Crystal & System & Method & Remark & Result \\
\hline
cubic RbCaF$_{3}$ (110)/orthorhombic Sb$_{2}$S$_{3}$ (100) stack & - & r²SCAN+rVV10 & - & interface separation energy 0.29 J/m^2; shortest interfacial contact distance 2.36 Å; interface dipole barrier -0.25 eV \\
AuGa$_{2}$–BP (110) interface & - & r²SCAN with HSE06 band edges & this method failed a lab check: a barrier's change between two contacts on one III–V crystal; this method failed a lab check: a barrier's change between two nitrides or other such compounds on Si or Ge & n-SBH 1.49 eV; p-SBH 0.46 eV \\
rhombohedral MoS$_{2}$ (0001) grown on rhombohedral Sr$_{2}$NI (0001) & - & r²SCAN+rVV10 with HSE06 band edges & - & valence band discontinuity ΔE$_{v}$ (positive if higher in MoS$_{2}$) 0.60 eV; conduction band discontinuity ΔE$_{c}$ (positive if higher in MoS$_{2}$) -0.79 eV \\
Rh (001)/baddeleyite-structured HfO$_{2}$ (−111) interface & - & r²SCAN+rVV10 & this method failed a lab check: a work of adhesion's change between two substrates & work of interfacial separation per unit area 1.63 J/m^2; min(W$_{sep}$, 2γ_metal) 1.63 J/m^2; Young contact angle θ$_{Y}$ 118 ° \\
Ga (010)/Al-terminated Ti$_{2}$AlC (0001) interface & - & r²SCAN+rVV10 & - & film–substrate separation 2.27 Å \\
Fd-3m MgAl2O4(110) on F-43m SiGe(110) & - & r²SCAN+rVV10 & - & interface separation energy 1.44 J/m^2; shortest interfacial contact distance 1.75 Å; interface dipole barrier -1.71 eV \\
Al- or Ga-site Sc at the Al$_{0.25}$Ga$_{0.75}$N-on-GaN(0001) interface & 2.85×10¹⁴ atoms/cm² & HSE06 & - & dopant energy at the interface relative to that in bulk GaN -0.03 eV; dopant energy at the interface relative to that in bulk Al$_{0.25}$Ga$_{0.75}$N 0.03 eV; dopant energy in bulk Al$_{0.25}$Ga$_{0.75}$N relative to bulk GaN -0.06 eV; shift in band alignment of Al$_{0.25}$Ga$_{0.75}$N with respect to GaN -0.01 eV \\
Im-3m Fe(111) on P6/mmm YSi2(11-20) & - & r²SCAN+rVV10 & - & interface separation energy 3.70 J/m^2; shortest interfacial contact distance 2.31 Å; contact potential difference Φ(Fe) − Φ(YSi$_{2}$) 0.08 eV \\
SrHf$_{0.5}$Ge$_{0.5}$O$_{3}$/SrSnO$_{3}$ heterostructure on a (001) SrHf$_{0.5}$Ge$_{0.5}$O$_{3}$ substrate & - & a dielectric-dependent hybrid + SOC & this method failed a lab check: barrier for electrons & conduction band discontinuity ΔE$_{c}$ (positive if higher in SrSnO$_{3}$) -2.941 eV \\
W on AlGaN2(10-10) & - & r²SCAN with HSE06 band edges & this method failed its lab check & n-SBH 1.84 eV; p-SBH 2.35 eV \\
orthorhombic PdP$_{2}$O$_{6}$ (010)/rhombohedral GeTe (11-20) stack & - & r²SCAN+rVV10 & - & shortest interfacial contact distance 1.98 Å \\
cubic RbBr (110)/PuBr3-type DyCl$_{3}$ (010) stack & - & r²SCAN+rVV10 & - & interface separation energy 0.17 J/m^2; shortest interfacial contact distance 3.39 Å; interface dipole barrier -0.04 eV \\
crystalline HfMo/amorphous HfO$_{2}$ gate stack, interfacial oxygen 7 nm⁻² & - & r²SCAN & a learned potential made the glass; this method failed its lab check & WF_eff 3.650 eV \\
F-43m AlAs(100) on I4/mmm SnF4(001) & - & r²SCAN+rVV10 with HSE06 band edges & - & valence band discontinuity ΔE$_{v}$ (positive if higher in AlAs) 4.20 eV; conduction band discontinuity ΔE$_{c}$ (positive if higher in AlAs) 0.64 eV \\
CrB-type NiB (111)/tetragonal Ta$_{2}$Si (101) stack & - & r²SCAN+rVV10 & - & interface separation energy 4.42 J/m^2; shortest interfacial contact distance 2.24 Å; contact potential difference Φ(NiB) − Φ(Ta$_{2}$Si) 1.33 eV \\
C49 ZrSi$_{2}$ (010)/cubic FeNi$_{3}$ (100) stack & - & r²SCAN+rVV10 & - & interface separation energy 5.87 J/m^2; shortest interfacial contact distance 2.26 Å; contact potential difference Φ(ZrSi$_{2}$) − Φ(FeNi$_{3}$) -0.33 eV \\
Na (110)/TiN (110) interface & - & r²SCAN+rVV10 & - & work of interfacial separation per unit area 1.51 J/m^2; min(W$_{sep}$, 2γ_metal) 0.53 J/m^2; Young contact angle θ$_{Y}$ 0 °; film–substrate separation 1.90 Å \\
CdMgS (Cd content 12.5%)/MgSSe (Se content 6.25%) heterostructure on a (001) GaAs substrate & - & HSE06 + SOC & - & conduction band discontinuity ΔE$_{c}$ (positive if higher in MgS$_{0.9375}$Se$_{0.0625}$) 0.265 eV; valence band discontinuity ΔE$_{v}$ (positive if higher in Cd$_{0.125}$Mg$_{0.875}$S) 0.033 eV; computed E$_{g}$(Cd$_{0.125}$Mg$_{0.875}$S) 4.050 eV; computed E$_{g}$(MgS$_{0.9375}$Se$_{0.0625}$) 4.348 eV \\
Pm-3m PbTiO3(100) on P4/nmm ThOS(001) & - & r²SCAN+rVV10 & - & interface separation energy 0.85 J/m^2; shortest interfacial contact distance 2.62 Å; interface dipole barrier 0.55 eV \\
SiO$_{2}$/Si(110):La_Si, interface site, abrupt model & 1.59×10¹⁴ atoms/cm² & r²SCAN & energies inside the insulator are largely the cost of charging the slab; an idealized interface; this method failed its lab check & ΔE vs. main interface site (Si site, Si interior) 2.99 eV; relative energy when substituting for Si in the 5th Si atomic layer (main interface site = 0) 2.95 eV; site energy when replacing a host atom in the third silicon atomic layer, with the main interface site taken as zero 2.52 eV; ΔE vs. main interface site (Si site, atomic layer 1 of Si) 0.66 eV; relative defect energy of X_Si in the interface, referred to the main interface site 0.00 eV; E$_{rel}$ (Si site, SiO$_{2}$ interior, main interface site = 0) 2.81 eV \\
SnS2 on SnSe & - & r²SCAN+rVV10 & unreliable, as it has next to no gap & interlayer binding energy 18.40 meV Å⁻²; interfacial distance 3.266 Å; interfacial dipole step ΔV 0.63 eV \\
Pmc21 ScAlN2(110) [wurtzite (10-10)] on Pnma Ca2SiO4(100) & - & r²SCAN+rVV10 & - & interface separation energy 2.11 J/m^2; shortest interfacial contact distance 1.94 Å; interface dipole barrier 1.49 eV \\
tetragonal PbClF (001)/trigonal Ge$_{2}$As$_{2}$Te$_{5}$ (0001) stack & - & r²SCAN+rVV10 & - & interface separation energy 0.23 J/m^2; shortest interfacial contact distance 3.55 Å; interface dipole barrier 0.08 eV \\
orthorhombic SrBi$_{2}$Ta$_{2}$O$_{9}$ (100) grown on spinel Co$_{3}$O$_{4}$ (100) & - & r²SCAN+rVV10 with HSE06 band edges & - & valence band discontinuity ΔE$_{v}$ (positive if higher in SrBi$_{2}$Ta$_{2}$O$_{9}$) -0.68 eV; conduction band discontinuity ΔE$_{c}$ (positive if higher in SrBi$_{2}$Ta$_{2}$O$_{9}$) -0.15 eV \\